DFT results

Calculations on monoclinic NiCu2GeO4 (#10) with r²SCAN+U yield a shear modulus of 62 GPa and a Young's modulus of 166 GPa.
With DFT-r2SCAN, we obtain for Sr2Pt7AlAs3 (I-4m2) a shear modulus of 39 GPa and a Young's modulus of 107 GPa.
With DFT (LDA), we obtain for cubic RhReTa2 (#225) a shear modulus of 68 GPa and a Young's modulus of 188 GPa.
With DFT-r2SCAN, we obtain for MgAgSn (F-43m) a shear modulus of 25 GPa and a Young's modulus of 66 GPa.